Relaxed structures from a DFT study of an ordered monolayer of the phosphonic acid C18H39O3P (R-PO(OH)2 → RPO3H* + H*, R = octadecyl, H* on a surface anion) on bare rutile GeO2(110)

They can include metastable forms, forms that only their symmetry keeps from distorting, and reference structures, such as a clean host or a free molecule. Many lattices were held, and may come from another functional. Learned potentials proposed many of the starting structures, and made any amorphous part.

A slab (18 C, 16 Ge, 39 H, 35 O and 1 P atoms), relaxed in rev-vdW-DF2 with the first 24 atoms held:
109
Lattice="4.6508 3.3609 0 -3.643 5.0413 0 0 0 54" pbc="T T F"
O 0.502 4.201 1
O 2.828 5.882 1
Ge -0.661 3.361 2.067
Ge 1.665 5.041 2.067
O 0.484 1.776 2.162
O 2.809 3.457 2.162
O -1.805 4.944 2.163
O 0.52 6.625 2.163
Ge 2.324 1.68 2.459
Ge 4.649 3.361 2.459
O 0.502 4.2 3.44
O 2.827 5.881 3.44
O 2.323 1.68 4.256
O 4.649 3.361 4.256
Ge 0.501 4.2 5.282
Ge 2.827 5.881 5.282
O 0.053 2.372 5.391
O 2.378 4.053 5.391
O -1.375 4.349 5.39
O 0.95 6.029 5.39
Ge 1.161 0.84 5.512
Ge 3.486 2.52 5.512
O 2.323 1.68 6.677
O 4.649 3.36 6.677
O 0.502 4.207 7.306
O 2.82 5.883 7.305
Ge -0.664 3.362 8.523
Ge 1.662 5.043 8.541
Ge -0.002 0.004 8.615
Ge 2.316 1.681 8.617
O 0.453 1.817 8.56
O 2.78 3.496 8.584
O -1.779 4.908 8.574
O 0.543 6.59 8.597
O -1.812 2.526 9.779
O 0.492 4.185 9.779
O 0.007 0.031 10.517
O 2.283 1.684 10.523
O 0.932 6.044 11.599
Ge 3.485 2.521 11.678
O 2.378 4.058 11.672
Ge 0.485 4.222 11.719
Ge 2.802 5.908 11.727
Ge 1.135 0.865 11.778
O 0.029 2.393 11.784
O -1.392 4.37 11.75
O -1.271 6.708 12.992
O 0.991 8.352 12.987
O 0.584 4.3 13.601
O 2.653 5.881 13.62
H 2.22 2.305 13.774
H 4.058 3.633 13.787
P 1.851 4.78 14.391
O 2.77 3.586 14.712
H 0.331 6.159 15.536
H -1.941 4.669 15.643
C 1.159 5.511 15.871
H 0.701 4.654 16.395
H 1.133 8.176 16.443
C -2.488 4.431 16.575
H -1.513 2.495 16.732
C 2.116 6.276 16.795
H 2.386 1.947 16.858
H 0.832 1.996 17.696
C 1.861 1.587 17.762
C -1.843 5.104 17.786
H 1.788 6.099 17.833
H -0.818 4.706 17.926
H 3.227 3.987 18.157
H -2.397 4.792 18.694
C 2.551 2.128 19.015
H 1.662 4.095 18.977
C 2.673 3.646 19.052
H -0.08 6.723 19.089
H -0.613 2.679 19.459
H 2.004 1.778 19.912
C 3.364 4.168 20.312
H 2.476 6.14 20.281
C -1.164 2.329 20.353
H 4.374 3.717 20.388
H 0.181 4.73 20.754
H 2.811 3.819 21.205
C -0.472 2.851 21.61
H -1.376 4.816 21.586
H 0.542 2.409 21.682
C -0.361 4.374 21.652
H 0.972 6.785 22.061
H -1.019 2.497 22.505
C 0.336 4.898 22.907
H -0.584 6.853 22.896
H 1.353 4.463 22.97
C 0.434 6.42 22.958
H -2.962 5.485 23.344
H -0.203 4.535 23.803
H 3.796 3.836 24.217
C 1.13 6.949 24.213
C -3.466 5.115 24.259
H 2.159 6.541 24.263
H 1.448 2.503 24.544
H 0.608 6.568 25.112
H -0.086 2.571 25.414
C 0.887 0.645 25.487
C 0.945 2.173 25.472
H -1.727 5.279 25.541
H 0.374 0.302 26.406
H 1.699 3.874 26.622
C 1.658 2.774 26.682
H 2.694 2.404 26.756
H 1.144 2.508 27.619

A slab (18 C, 16 Ge, 39 H, 35 O and 1 P atoms), relaxed in rev-vdW-DF2 with the first 24 atoms held:
109
Lattice="-5.9684 3.3609 0 -4.6508 -3.3609 0 0 0 54" pbc="T T F"
O -6.474 -0.84 1
O -4.149 0.84 1
Ge -5.311 0 2.067
Ge -2.986 1.681 2.067
O -4.167 -1.585 2.162
O -8.781 -0.097 2.163
O -1.841 0.096 2.162
O -6.456 1.584 2.163
Ge -2.327 -1.681 2.459
Ge -0.002 0 2.459
O -6.474 -0.841 3.44
O -4.149 0.84 3.44
O -2.328 -1.681 4.256
O -0.002 0 4.256
Ge -6.475 -0.841 5.282
Ge -4.149 0.84 5.282
O -4.598 -0.989 5.391
O -8.351 -0.693 5.39
O -2.272 0.692 5.391
O -6.026 0.988 5.39
Ge -3.49 -2.521 5.512
Ge -1.165 -0.841 5.512
O -2.328 -1.681 6.677
O -0.002 -0.001 6.677
O -6.467 -0.853 7.308
O -4.134 0.82 7.301
Ge -5.303 -0.005 8.521
O -6.42 1.537 8.548
Ge -2.985 1.668 8.53
O -4.193 -1.558 8.603
O -8.749 -0.15 8.553
O -1.862 0.13 8.597
Ge -8.288 1.668 8.61
Ge -5.962 3.345 8.636
O -6.477 -0.822 9.775
O -4.166 0.847 9.783
O -8.249 1.615 10.484
O -5.933 3.294 10.549
O -2.258 0.65 11.601
O -4.583 -1.003 11.708
Ge -6.448 -0.878 11.673
Ge -9.42 0.834 11.732
Ge -4.118 0.806 11.744
O -8.326 -0.725 11.763
O -5.987 0.945 11.842
Ge -7.144 2.456 11.772
O -4.677 -3.339 13.026
O -8.311 1.65 12.962
H -5.186 -2.6 13.469
O -6.373 -1.187 13.624
O -3.966 0.888 13.703
H -8.259 0.64 14.128
P -7.679 -1.483 14.44
O -8.349 -0.119 14.831
H -1.383 -0.427 15.069
H -2.783 -0.96 15.986
C -1.951 -0.233 15.993
C -2.512 1.195 16.013
H -5.933 1.212 16.325
H -6.394 -1.452 16.362
H -3.362 1.288 16.709
H -4.826 -3.131 17.126
C -1.027 -0.475 17.189
H -7.308 0.751 17.333
C -6.459 1.459 17.269
H -4.504 -0.484 17.653
H -1.561 -0.229 18.129
H -4.668 1.948 18.386
C -5.525 1.25 18.461
C -5.01 -0.182 18.592
H -5.87 -0.872 18.701
H -3.017 -2.092 18.939
H -6.052 1.532 19.394
H -3.2 0.317 19.669
C -4.054 -0.382 19.766
C -3.531 -1.812 19.88
H -4.386 -2.511 19.973
H -7.508 -0.363 20.231
H -4.565 -0.099 20.707
H -7.694 2.045 20.967
C -8.549 1.344 21.058
C -8.024 -0.085 21.171
H -8.879 -0.785 21.26
H -6.041 -2.005 21.531
H -3.095 -1.739 21.998
H -6.222 0.409 22.262
C -7.077 -0.29 22.351
C -6.555 -1.721 22.471
H -2.761 0.943 22.566
H -5.87 3.088 22.85
H -7.595 -0.01 23.289
H -4.75 -1.223 23.555
C -5.606 -1.92 23.65
C -0.434 0.011 23.78
H -1.29 -0.688 23.859
H -4.436 1.453 24.172
H -6.121 -1.632 24.587
H -9.269 0.513 24.896
C -10.124 -0.187 24.977
C -4.947 1.746 25.11
H -5.801 1.048 25.219
H -2.934 -0.175 25.48
H -4.69 -3.266 25.905
H -7.792 -1.098 26.176
C -3.987 1.558 26.286
C -3.46 0.129 26.401
H -4.284 -0.586 26.558
H -2.755 0.018 27.241
H -4.5 1.843 27.223
